The initial uptake of MoCl5 after the inhibitor 1-hexyne (100 Pa; a full layer wherever it stays) on bare Mo(110) versus amorphous Si3N4 with 4.3 NH2 and 4.3 NH per nm² (precursor partial pressure 10 Pa) was studied in transition-state theory on r²SCAN+rVV10 (no better than guessing on published processes) (remark: this method missed its lab check on sticking probabilities; first steps on ideal surfaces, not a film's selectivity; one patch of a glass that a learned potential made; the slab has a lower form; this approach missed its lab check on selectivity; uptake on Mo(110) may be too low; uptake on Si3N4 may be too high), where its log10(R_Mo(110)/R_Si3N4) for uptake at 250 °C equals -25.8, its log10(R_Mo(110)/R_Si3N4) for uptake at 400 °C equals -21.1 and its log10(R_Mo(110)/R_Si3N4) for uptake at 550 °C equals -17.7.